ωB97M-V//r2SCAN+rVV10 gives the reaction O-[C3H9Si]* + Mo(NtBu)2(NMe2)2 → O-Mo(NtBu)2(NMe2)* + [C3H9Si]NMe2 (Mo(NtBu)2(NMe2)2 = bis(tert-butylimido)bis(dimethylamido)molybdenum) at a full inhibitor layer of (dimethylamino)trimethylsilane (bound by SiMe3(NMe2) + H* → SiC3H9* + C2H7N; 2.8 per nm²) on amorphous SiO2 surface with an OH density of 4.1 nm⁻² (1.45 nm² cell) (remark: not checked against measurements; from a constrained structure, not a true saddle; one patch of a glass that a learned potential made; the slab has a lower form) a transition-state energy relative to the separated reactants of 1.57 eV and a ΔE‡ (from the adsorbed state) of 2.39 eV.

RPBE//r2SCAN+rVV10 gives the reaction SiH2(NEt2)2 → C8H21N2Si* + H* (by C-H scission; SiH2(NEt2)2 = bis(diethylamino)silane) on bare Ru(0001) (1.57 nm² cell) (remark: r2SCAN+rVV10 missed its lab check on barriers; a lower path may exist; other bonds change too) a transition-state energy relative to the separated reactants of -0.51 eV and a largest local barrier along the path, from an on-path minimum of 0.76 eV.

ωB97M-V//r2SCAN+rVV10 gives the reaction [C2H3O2]* + Ti(NMe2)4 → NMe2* + [C2H3O2]Ti(NMe2)3 (Ti(NMe2)4 = tetrakis(dimethylamido)titanium) at a full inhibitor layer of acetic acid (bound by AcOH + NH2* → C2H3O2* + NH3; 4.3 per nm²) on amorphous Si3N4 with 4.3 NH2 and 4.3 NH per 100 Å² of surface (1.16 nm² cell) (remark: not checked against measurements; its edge-sharing tetrahedra may be unusually reactive; one patch of a glass that a learned potential made; the slab has a lower form) a transition-state energy relative to the separated reactants of 1.80 eV, a ΔE‡ (from the adsorbed state) of 2.79 eV, a reaction energy from the separated reactants to the adsorbed products of 0.36 eV and a reaction energy from the separated reactants to the separated products of -0.38 eV.

r2SCAN+rVV10 predicts that the reaction O-H* + Hf(NMe2)4 → O-Hf(NMe2)3* + HNMe2 (Hf(NMe2)4 = tetrakis(dimethylamido)hafnium) at a full inhibitor layer of hexamethyldisilazane (bound by SiMe3(NHSiMe3) + H* → SiC3H9* + SiC3H11N; 2.5 per nm²), less one molecule per cell, on amorphous HfO2 surface with an OH density of 6.7 nm⁻² (1.19 nm² cell) (remark: not checked against measurements; from a constrained structure, not a true saddle; one patch of a glass that a learned potential made; the top may be a constrained point on the way into the layer) has a transition-state energy relative to the separated reactants of -0.90 eV and a shift of the transition-state energy by the inhibitor, inhibited less uninhibited surface, each at its best site of 1.15 eV.

rev-vdW-DF2//r2SCAN+rVV10 gives the reaction Hf(NMe2)4 → C8H23HfN4* + H* (by C-H scission; Hf(NMe2)4 = tetrakis(dimethylamido)hafnium) at a full inhibitor layer of methoxytrimethylsilane (bound by SiMe3(OMe) → SiC4H11O* + ½ H2; 2.7 per nm²) on bare W(110) surface (1.48 nm² cell) (remark: not checked against measurements; an unconfirmed saddle) a transition-state energy relative to the separated reactants of 0.90 eV, a ΔE‡ (from the adsorbed state) of 1.41 eV and a shift of the transition-state energy by the inhibitor, inhibited less uninhibited surface, each at its best site of 3.93 eV.

HSE06-D3(BJ)//r2SCAN+rVV10 predicts that the reaction O-H* + MoO2Cl2 → O-MoO2Cl* + HCl at a full inhibitor layer of butylamine (bound by BuNH2 + OH* → C4H10N* + H2O; 3.6 per nm²), less one molecule per cell, on amorphous Al2O3 surface with an OH density of 7.2 nm⁻² (1.11 nm² cell) (remark: not checked against measurements; an unconfirmed saddle; one patch of a glass that a learned potential made; the slab has a lower form) has a transition-state energy relative to the separated reactants of -0.70 eV and a ΔE‡ (from the adsorbed state) of 0.63 eV.

rev-vdW-DF2//r2SCAN+rVV10 predicts that the reaction Ru(tmm)(CO)3 → Ru(tmm)(CO)2* + CO* (Ru(tmm)(CO)3 = tricarbonyl(trimethylenemethane)ruthenium) at a full inhibitor layer of hexafluoroacetylacetone (enol) (bound by Hhfac → C5HO2F6* + ½ H2; 2.8 per nm²) on TiN (100), bare (1.78 nm² cell) (remark: not checked against measurements; from a constrained structure, not a true saddle; its electronic state is in doubt) has a transition-state energy relative to the separated reactants of 3.75 eV, a ΔE‡ (from the adsorbed state) of 4.11 eV and a shift of the transition-state energy by the inhibitor, inhibited less uninhibited surface, each at its best site of 4.05 eV.

optB88-vdW//r2SCAN+rVV10 predicts that the reaction [C4H9S]* + HfCl4 → Cl* + [C4H9S]HfCl3 at a full inhibitor layer of butanethiol (bound by BuSH → C4H9S* + ½ H2; 5.4 per nm²) on bare Pt(111) surface (1.67 nm² cell) (remark: not checked against measurements; from a constrained structure, not a true saddle; the products lie above the transition state) has a transition-state energy relative to the separated reactants of 1.60 eV.